the study of doping limits (r2SCAN, against HSE06's band edges) predicts that Ga7InO12 (P-1, #2) has a p-type doping limit relative to the valence band maximum of 0.94 eV.